{"compound": "BaZrTe3", "space_group": "Cmmm", "method": "MACE-MPA-0 (machine-learned potential)", "formation energy [eV per atom]": -1.1}
{"compound": "cobalt monoaluminide", "space_group": "P2_13", "method": "LDA", "volume [Å³ per atom]": 11}
{"compound": "SrZn2F6", "space_group": "P-31m", "system": "-1% uniaxial strain along [1-100]", "method": "HSE", "computed smallest direct gap [eV]": 7.348}
{"compound": "ordered InGa0.5Al0.5O3", "space_group": "P-6m2", "system": "at 20 GPa", "method": "PBE0-1/3", "computed smallest direct gap [eV]": 6.163}
{"compound": "ScAlSe2O6F2", "space_group": "Pm", "method": "HSE", "computed smallest direct gap [eV]": 5.272}
{"compound": "RuNi2Zn3", "space_group": "P4/mmm", "method": "MVS", "density of states within about 0.2 eV of the Fermi level [states/eV per atom]": 0.771}
{"compound": "TaW2", "space_group": "Cmcm", "system": "on the lattice of TaNb2", "method": "PET-OMAD-S (machine-learned potential)", "lowest optical phonon at the zone centre (negative if imaginary) [cm⁻¹]": 104.4}
{"compound": "MgIn2SeS3", "space_group": "P1", "system": "+2.4% uniaxial strain along [100]", "method": "r²SCAN", "static dielectric constant": 8}
{"compound": "K3Ag3Sb2", "space_group": "R-3m", "method": "PET-OMat-S+D3(BJ) (machine-learned potential)", "lowest optical phonon at the zone centre (negative if imaginary) [cm⁻¹]": 46.64, "mean lattice thermal conductivity at 300 K [W/(m K)]": 0.593, "lattice thermal conductivity across the c axis at 300 K [W/(m K)]": 0.612, "lattice thermal conductivity along the c axis at 300 K [W/(m K)]": 0.554, "mean lattice thermal conductivity at 300 K with a single isotope of each element [W/(m K)]": 0.594}
{"compound": "Sr3BiBr3", "space_group": "Pm-3m", "method": "r2SCAN+SOC", "mean electron effective mass [electron masses]": 0.41}
{"compound": "Ir2In2B", "space_group": "C2/m", "method": "GGA-PBEsol", "volume [Å³ per atom]": 16}
{"compound": "Ir2Co4AlGa5", "space_group": "I4/mmm", "method": "r2SCAN+rVV10", "formation energy [eV per atom]": -0.3}
{"compound": "BaMgCu2P2", "space_group": "P-3m1", "system": "+0.5% biaxial strain in the (11-20) plane", "method": "BEEF-vdW", "volume [Å³ per atom]": 19}
{"compound": "TiRuGe", "space_group": "P6_3/mmc", "method": "GGA-PBEsol", "volume [Å³ per atom]": 14}
{"compound": "ordered Li0.5Na0.5Cl", "space_group": "I-42d", "method": "GGA-PBEsol", "volume [Å³ per atom]": 24}
{"compound": "Nb5In", "space_group": "P4/mmm", "method": "AM05", "volume [Å³ per atom]": 18}
{"compound": "Sr2LuPO6", "space_group": "Fm-3m", "system": "started as R-3", "method": "GGA-PBEsol", "energy relative to the Fm-3m structure [meV/atom]": 0.00}
{"compound": "Ca2SF2", "space_group": "P-3m1", "system": "+4.5% shear strain between [0001] and [1-100]", "method": "GGA-PBEsol", "computed band gap [eV]": 3.5}
{"compound": "MgPd2Zn", "space_group": "Cmmm", "method": "GGA-PBEsol", "formation energy [eV per atom]": -0.6}
{"compound": "chalcopyrite-type CuPN2", "system": "-3.6% uniaxial strain along [001]", "method": "GGA-PBEsol", "lowest optical phonon at the zone centre (negative if imaginary) [cm⁻¹]": 112.0, "mean electronic relative permittivity": 6.807, "long-wavelength refractive index (mean over directions)": 2.609, "birefringence (extraordinary less ordinary index)": -0.064}
{"compound": "TaNbIr4Al6", "space_group": "I4/mmm", "method": "HSE", "density of states within about 0.4 eV of the Fermi level [states/eV per atom]": 0.178}
{"compound": "InGaZnO4", "space_group": "R3m", "system": "-2% uniaxial strain along [0001]", "lab value": "unstrained InGaZnO4 (phase not stated): band gap = 3.4 eV", "method": "r²SCAN", "computed band gap [eV]": 1.8}
{"compound": "Au2HgSnSSe3", "space_group": "Cm", "method": "r²SCAN", "remark": "doubtful: this method may have relaxed the cell to another structure than the given one; without LO-TO splitting", "highest zone-center phonon frequency [cm⁻¹]": 319}
{"compound": "CuAu2BiIn", "space_group": "P3m1", "method": "SevenNet-0 (machine-learned potential)", "lowest optical phonon at the zone centre (negative if imaginary) [cm⁻¹]": 22.82}